{"compound": "TaTiNbMo3", "space_group": "P2/m", "system": "1 + 1 superlattice", "method": "PET-MAD-S 1.6 (machine-learned potential)", "compression modulus [GPa]": 157}
{"compound": "hexagonal NbTaGa", "space_group": "P63/mmc, no. 194", "method": "PBEsol", "density of states N(E) averaged over approximately EF ± 0.4 eV [states/eV per atom]": 0.729}
{"compound": "cubic MnCo2Ge", "space_group": "Fm-3m, no. 225", "method": "WC", "average volume per atom [Å³/atom]": 11.4}
{"compound": "orthorhombic TiMnV4Mo2", "space_group": "Pmmn, no. 59", "system": "2/2 superlattice", "method": "r2SCAN", "avg. distance from Mn to its 14 NNs [Å]": 2.756}
{"compound": "ZrTaV4", "space_group": "F-43m", "system": "1 + 1 superlattice", "method": "vdW-DF3-opt1", "transverse sound velocity vt of the polycrystalline aggregate [km s⁻¹]": 1.444, "Debye temperature (elastic) [K]": 197.5}
{"compound": "rhombohedral ZnSnTe2", "space_group": "R-3m, no. 166", "system": "2/2 superlattice", "method": "SG4", "formation energy [eV/atom]": -0.23}
{"compound": "tetragonal MnPtNi6", "space_group": "P4/mmm, no. 123", "system": "1/1 superlattice", "method": "LDA", "formation energy [eV/atom]": -0.03}
{"compound": "rhombohedral WB2", "space_group": "R-3m, no. 166", "method": "PBEsol", "density of states N(E) averaged over approximately EF ± 0.4 eV [states/eV per atom]": 0.166}